Computed values

Q: What does r2SCAN meta-GGA give for hexagonal carborundum (P63mc) (6H polytype, in tension along [0001], other stresses relaxed)?
A: The smallest silicon–carbon separation at maximum stress between atoms that were neighbours at zero strain is 1.89 Å and the maximum Si–C bond length at peak stress (bonds as defined in the unstrained crystal) is 2.23 Å.